Computed values

PBEsol gives Fe2BaPAs in I4mm, tetragonal (+0.75% uniaxial strain along [100]) a theoretical band gap of 0.00 eV. r2SCAN+rVV10 gives SrRaBr4 in R-3m, rhombohedral (+3% biaxial strain in the (0001) plane) a theoretical band gap of 4.51 eV. HSE06 predicts that AgLaSrGe in F-43m, cubic has a bulk elastic modulus of 48 GPa. PET-MAD-S 1.6 (machine-learned potential) predicts that ZnLi2Cl2Br2 in Cmmm, orthorhombic has a Voigt–Reuss–Hill shear modulus of 14.81 GPa, an E_VRH of 37.56 GPa, an isotropic Poisson ratio (VRH) of 0.268, a longitudinal sound velocity vl (polycrystalline) of 3.644 km/s, a transverse wave speed cT in a polycrystalline solid of 2.053 km/s and an elastic Debye temperature θD of 246.8 K. MACE-MPA-0 (machine-learned potential) predicts that SnCaCu2SSe3 in Cm, monoclinic has a heat of formation of -0.67 eV atom⁻¹. r²SCAN gives ordered Mg0.75Zn0.25Cl2 in C2, monoclinic (remark: doubtful: it relaxed to a cell whose proportions differ from the given one's by over 8%) a bulk elastic modulus of 7 GPa. GW (G₀W₀@PBE) gives B2PSb in P-4m2, tetragonal a theoretical band gap of 1.13 eV. HSEsol+SOC predicts that V6SnSb in Pm-3 has a mean atomic volume of 14.3 Å³/atom. PBEsol gives Ga2SiTe in I-42d (+1% uniaxial strain along [001]) a mean atomic volume of 25.6 Å³/atom. revTPSS predicts that GaZr4C2S in P-6m2, hexagonal has a mean atomic volume of 16.1 Å³/atom. HSE06 gives SrCu2Si in P63/mmc a mean atomic volume of 20.0 Å³/atom. PBEsol gives LiRh2Ge in Immm an electronic density of states near the Fermi level (within about 0.4 eV) of 0.281 states/eV per atom. PET-OMAD-S (machine-learned potential) predicts that RhPdCuAl in F-43m (+3% biaxial strain in the (111) plane) has a mean atomic volume of 13.6 Å³/atom. Experiment gives HfSe2 (P-3m1) a band gap of 1.1 eV. r2SCAN+rVV10 predicts that 1T-hafnium diselenide in P-3m1, trigonal has a theoretical band gap of 0.80 eV. PET-OMat-S (machine-learned potential) gives SnMgLi2Te4 in P2/m, monoclinic a mean atomic volume of 26.9 Å³/atom. PBEsol predicts that ScAgGa in Cmcm has a theoretical band gap of 0.00 eV.